Calculated properties

| Crystal | Case | Functional | Remark | Electron energy at the peak of the ionization cross section [eV] |
|---|---|---|---|---|
| gaseous S2Cl2 | name: disulfur dichloride | binary-encounter-Bethe (BEB) theory on G0W0 levels//ωB97X-D3(BJ) | not checked against measurements | 66 |
| gaseous H3PO3 | name: phosphonic acid | binary-encounter-Bethe (BEB) theory on G0W0 levels//ωB97X-D3(BJ) | not checked against measurements | 91 |
| gaseous B2(OH)4 | name: tetrahydroxydiboron | binary-encounter-Bethe (BEB) theory on G0W0 levels//ωB97X-D3(BJ) | not checked against measurements | 90 |
| gaseous Si(OEt)3 | name: triethoxosilicon | binary-encounter-Bethe (BEB) theory on G0W0 levels//ωB97X-D3(BJ) | not checked against measurements | 78 |
| gaseous SnEt2Cl2 | name: dichlorodiethyltin | binary-encounter-Bethe (BEB) theory on G0W0 levels//ωB97X-D3(BJ) | not checked against measurements | 68 |
| gaseous SeH(OSiMe3) | name: hydrido(trimethylsiloxo)selenium | binary-encounter-Bethe (BEB) theory on Hartree-Fock orbitals with an ωB97M-V threshold | not checked against measurements | 72 |
| gaseous Si(OH)(OEt) | name: ethoxo(hydroxo)silicon | binary-encounter-Bethe (BEB) theory on G0W0 levels//ωB97X-D3(BJ) | not checked against measurements | 77 |
| gaseous Mg(SiH3)2 | name: bis(silyl)magnesium | binary-encounter-Bethe (BEB) theory on G0W0 levels//ωB97X-D3(BJ) | not checked against measurements | 51 |
| gaseous AsH2(OSiMe3) | name: (trimethylsiloxy)arsine | binary-encounter-Bethe (BEB) theory on G0W0 levels//ωB97X-D3(BJ) | not checked against measurements | 70 |
| gaseous SiCl3(iPr-amd) | name: trichloro(N,N'-diisopropylacetamidinato)silane | binary-encounter-Bethe (BEB) theory on G0W0 levels//ωB97X-D3(BJ) | not checked against measurements | 72 |
| gaseous SiClBr2I | name: dibromochloroiodosilane | binary-encounter-Bethe (BEB) theory on G0W0 levels//ωB97X-D3(BJ) | not checked against measurements | 60 |
| gaseous CBr2I2 | name: dibromodiiodomethane | binary-encounter-Bethe (BEB) theory on G0W0 levels//ωB97X-D3(BJ) | not checked against measurements | 58 |